r2SCAN+D3(BJ) gives YLuPAsO8 (space group I-4m2) an atomic volume of 12 Å^3/atom.

MACE-MPA-0 (machine-learned potential) predicts that MnCo2Ge (space group Fm-3m) (+1.6% uniaxial strain along [111], other dimensions held) has a lowest Γ-point phonon frequency excluding acoustic modes (imaginary reported as negative) of 192.7 cm-1.

PET-OMAD-S (machine-learned potential) gives CaCdAl4 (space group F-43m) a longitudinal wave velocity of the polycrystalline aggregate of 4.533 km s⁻¹, a polycrystalline shear wave velocity of 1.801 km s⁻¹ and a Debye temperature ΘD from the average sound velocity of 223.7 K.

HSE06 predicts that HfRu₄Zn₂Ge (space group P4/mmm, #123) has a heat of formation of -0.4 eV atom⁻¹.